[the study of adsorption in HSE06+D4 (starting from r2SCAN+rVV10's structures)] monoclinic Ag2CdGeSe2Te2 [C2, no. 5], (20-1) slab, slab: large: adsorption energy E_ads of CO calculated using HSE06 with the D4 dispersion correction = -0.50 eV
[the study of adsorption in HSE06+D4 (starting from r2SCAN's structures)] tetragonal AgInS4Zn2 [I-42m, no. 121], (102) slab, slab: large: adsorption energy E_ads of CO calculated using HSE06 with the D4 dispersion correction = -0.36 eV
[the study of adsorption in HSE06+D4 (starting from r2SCAN+rVV10's structures)] tetragonal Br4Cl2GeK2 [I4/mmm, no. 139], (101) slab: adsorption energy E_ads of CO calculated using HSE06 with the D4 dispersion correction = -0.23 eV
[the study of adsorption in HSE06+D4 (starting from r2SCAN+rVV10's structures)] chalcopyrite CdP2Sn [I-42d, no. 122], (001) slab: adsorption energy E_ads of CO calculated using HSE06 with the D4 dispersion correction = -0.32 eV
[the study of adsorption in HSE06+D4 (starting from r2SCAN's structures)] orthorhombic B6Ti5 [Cmmm, no. 65], (010) slab: adsorption energy E_ads of CO calculated using HSE06 with the D4 dispersion correction = -4.04 eV
[the study of adsorption in HSE06+D4 (starting from r2SCAN's structures)] hexagonal Ca2CuP3Zn2 [P63/mmc, no. 194], (0001) slab: adsorption energy E_ads of CO calculated using HSE06 with the D4 dispersion correction = -0.32 eV
[the study of adsorption in HSE06+D4 (starting from r2SCAN+rVV10's structures)] monoclinic Br6GdLi3 [C2, no. 5], (100) slab: adsorption energy E_ads of CO calculated using HSE06 with the D4 dispersion correction = -0.337 eV
[the study of adsorption in HSE06+D4 (starting from r2SCAN's structures)] ZnSnAsP [I212121], (001) surface: adsorption energy E_ads of CO calculated using HSE06 with the D4 dispersion correction = -0.38 eV
[the study of adsorption in HSE06+D4 (starting from r2SCAN+rVV10's structures)] monoclinic Bi4HgSe7 [C2/m, no. 12], (20-3) slab: adsorption energy E_ads of CO calculated using HSE06 with the D4 dispersion correction = -0.30 eV
[the study of adsorption in HSE06+D4 (starting from r2SCAN's structures)] O2PdRh delafossite, (01-12) slab: adsorption energy E_ads of CO calculated using HSE06 with the D4 dispersion correction = -1.84 eV
[the study of adsorption in HSE06+D4 (starting from r2SCAN's structures)] orthorhombic CdP2, (100) slab: adsorption energy E_ads of CO calculated using HSE06 with the D4 dispersion correction = -0.32 eV
[the study of adsorption in HSE06+D4 (starting from r2SCAN+rVV10's structures)] NaSbI4 [P2/c], (100) surface, slab: large: adsorption energy E_ads of CO calculated using HSE06 with the D4 dispersion correction = -0.10 eV
[the study of adsorption in HSE06+D4 (starting from r2SCAN's structures)] Sr3Al3NbSi2O14 [P321], (10-10) surface: adsorption energy E_ads of CO calculated using HSE06 with the D4 dispersion correction = -0.38 eV
[the study of adsorption in HSE06+D4 (starting from r2SCAN's structures)] hexagonal LaMg2P3Zn [P63/mmc, no. 194], (10-10) slab: adsorption energy E_ads of CO calculated using HSE06 with the D4 dispersion correction = -0.47 eV
[the study of adsorption in HSE06+D4 (starting from r2SCAN's structures)] tetragonal Ag2CdSnTe4 [I-4, no. 82], (100) slab, slab: large: adsorption energy E_ads of CO calculated using HSE06 with the D4 dispersion correction = -0.43 eV
[the study of adsorption in HSE06+D4 (starting from r2SCAN's structures)] KVOF4 [P21/c], (010) surface: adsorption energy E_ads of CO calculated using HSE06 with the D4 dispersion correction = -0.19 eV